Calculated properties

1. Hf₆RuAl₂ (P-62m), neutral Ru-on-Al antisite defect, 27-atom cell: LAK D(E) averaged from about 0.4 eV below to about 0.4 eV above EF 0.876 states/eV per atom
2. Zr₂Ru₂IrRh₃ (Fmmm): PBEsol D(E) averaged from about 0.4 eV below to about 0.4 eV above EF 0.984 states/eV per atom, E_mix (ref. ZrRuIr₂ and ZrRuRh₂, both P4/mmm) -0.821 meV per atom